Calculated properties

According to AM05, a Pt substitutional on Ge in L21 MnCo2Ge (1 in 8) (remark: doubtful: the result may owe much to the strain of another method's geometry) has a near-EF spin polarization of 22.64 % and a total magnetization of the cell of 40.27 μB.

According to r²SCAN, a neutral Mn antisite on the vanadium site in VCr2Mn3 (space group P4/mmm, #123) (24-atom cell) (remark: doubtful) has a near-EF spin polarization of 64.35 % and a maximum site-projected spin moment of 2.841 μB.